At the PBEsol level, a neutral Ni vacancy (11-fold site) in Ni5As2 (C2/c) (28-atom cell, Ni-rich) shows a formation energy of 0.14 eV. At the PBEsol level, a neutral missing Ta atom in CSiTaV (P-3m1) (32-atom host supercell, chemical potentials taken from the elemental phases) shows a formation energy of 2.96 eV. According to TM, neutral interstitial N in AgPd (P-6m2) (36-atom simulation cell, Pd-rich chemical potentials) (remark: doubtful: it includes the strain energy of another functional's geometry) has a formation energy of 1.83 eV. At the r2SCAN level, a neutral missing Ba atom in As2BaLaPd2 (P-3m1) (24-atom host supercell, chemical potentials taken from the elemental phases) shows a formation energy of 4.36 eV. According to MACE-MPA-0 (machine-learned potential), a neutral In vacancy in Ba3InS4Cl (I4/mcm) (36-atom cell, from the pure elements) has a formation energy of 3.38 eV. According to MS0, a neutral native Ag interstitial in AgY4 (I4/m) (25-atom simulation cell, Ag-rich chemical potentials) (remark: doubtful: it includes the strain energy of another functional's geometry) has a formation energy of 0.44 eV. At the r2SCAN level, a neutral missing Ca atom (3-fold site) in Bi3Ca5 (P6_3/mcm) (32-atom simulation cell, Ca-rich chemical potentials) shows a formation energy of 1.36 eV. According to PET-OMat-S (machine-learned potential), a neutral missing La atom in CrIr3La2P4 (P-4m2) (30-atom host supercell, chemical potentials taken from the elemental phases) (remark: not the ground state) has a formation energy of 4.35 eV. At the r²SCAN-L level, a neutral Zr vacancy (14-fold site) in Zr5Al2Sn (Fmmm) (32-atom cell, from the pure elements) (remark: doubtful: it includes the strain energy of another functional's geometry) shows a formation energy of 2.46 eV. According to HSE06, a neutral Al-on-vanadium antisite (3-fold site) in AlC2V3 (P6_3/mmc) (48-atom host supercell, chemical potentials taken from the elemental phases) (remark: doubtful: it includes the strain energy of another functional's geometry) has a formation energy of 1.71 eV. According to PBEsol, a neutral Zn-on-Cd antisite (site 1 of 3) in Mg2Cd3Zn3S8 (Pm) (32-atom cell, from the pure elements) has a formation energy of -0.32 eV. According to r2SCAN, a neutral missing Ge atom (site 4 of 5) in Ge5Si (P2_1) (24-atom simulation cell, Si-rich chemical potentials) has a formation energy of 2.65 eV. At the r2SCAN level, a neutral missing Fe atom (site 4 of 4) in CoFe15 (Pm-3m) (32-atom simulation cell, Fe-rich chemical potentials) shows a formation energy of 2.12 eV. At the PBEsol level, a neutral Mg vacancy in MgTaRh2 (I4/mmm) (32-atom cell, from the pure elements) shows a formation energy of 2.10 eV. At the r²SCAN+rVV10 level, a neutral native Ge interstitial in ordered Cd2Sn0.5Ge0.5O4 (C2/m) (28-atom host supercell, chemical potentials taken from the elemental phases) shows a formation energy of 1.88 eV. According to mBEEF, a neutral Li interstitial in SrPb2O2Cl2 (C2/m) (28-atom cell, from the pure elements) (remark: doubtful: it includes the strain energy of another functional's geometry) has a formation energy of -0.24 eV. According to BEEF-vdW, a neutral missing Sr atom in Ag3SnSr2Zn4 (P-4m2) (30-atom host supercell, chemical potentials taken from the elemental phases) (remark: doubtful: it includes the strain energy of another functional's geometry) has a formation energy of 2.40 eV. According to PET-OMAD-S (machine-learned potential), a neutral Ge-on-B antisite in BGeNb2 (P6_3/mmc) (32-atom host supercell, chemical potentials taken from the elemental phases) has a formation energy of 2.32 eV. At the r²SCAN+rVV10 level, a neutral missing vanadium atom in Hf3N6VZr2 (P4mm) (48-atom host supercell, chemical potentials taken from the elemental phases) (remark: not the ground state; doubtful: it includes the strain energy of another functional's geometry) shows a formation energy of 1.09 eV. According to PET-OMat-S (machine-learned potential), a neutral S vacancy (next to 2 Mo and 1 W) in a sheet of WMoS2Te2 (36-atom cell, from the pure elements) has a formation energy of 3.34 eV. At the MACE-MPA-0 (machine-learned potential) level, a neutral missing Zn atom in AgPd9Zn2 (P4/mmm) (48-atom host supercell, chemical potentials taken from the elemental phases) shows a formation energy of 2.40 eV. At the PBEsol level, a neutral Li-on-Te antisite in a sheet of I6Li2Te (63-atom host supercell, chemical potentials taken from the elemental phases) shows a formation energy of 1.02 eV. According to PBEsol, a neutral missing Zn atom (site 2 of 6) in S4SeTeZn6 (Cm) (36-atom host supercell, chemical potentials taken from the elemental phases) has a formation energy of 2.07 eV. According to optB88-vdW, a neutral Ag-on-Pd antisite in AgPd2Se4 (Fd-3m) (56-atom host supercell, chemical potentials taken from the elemental phases) (remark: doubtful: it includes the strain energy of another functional's geometry) has a formation energy of 1.07 eV. According to PBEsol, a neutral Ta vacancy (site 3 of 3) in Zr3Ta5C8 (C2/m) (48-atom cell, from the pure elements) has a formation energy of 7.66 eV. According to optB88-vdW, a neutral Sb-on-In antisite (site 1 of 3) in In5GaP4Sb2 (C222) (24-atom cell, from the pure elements) (remark: doubtful: it includes the strain energy of another functional's geometry) has a formation energy of 1.69 eV. At the PET-OMAD-S (machine-learned potential) level, a neutral missing Se atom in ordered Cd0.75Zn0.25Se (P-43m) (32-atom host supercell, chemical potentials taken from the elemental phases) shows a formation energy of 2.48 eV. According to r2SCAN, a neutral native Al interstitial in AlIn2P3 (C222) (24-atom host supercell, chemical potentials taken from the elemental phases) has a formation energy of 4.06 eV. At the rVV10 level, a neutral missing I atom (site 1 of 6) in ordered In0.5Al0.5I2 (P2_1/m) (24-atom host supercell, chemical potentials taken from the elemental phases) shows a formation energy of 2.81 eV. According to HSE06, a neutral missing Au atom (site 3 of 4) in Ag2Au9Pd (P4/mmm) (24-atom host supercell, chemical potentials taken from the elemental phases) (remark: doubtful: it includes the strain energy of another functional's geometry) has a formation energy of 0.62 eV. According to r2SCAN, a neutral Sb vacancy (site 2 of 3) in In4Ga3As4Sb3 (Cm) (42-atom cell, from the pure elements) (remark: doubtful) has a formation energy of 1.54 eV. At the LDA level, a neutral missing Te atom (site 2 of 2) in ordered CdSe0.5Te0.5 (Cm) (32-atom host supercell, chemical potentials taken from the elemental phases) (remark: doubtful: it includes the strain energy of another functional's geometry) shows a formation energy of 3.03 eV.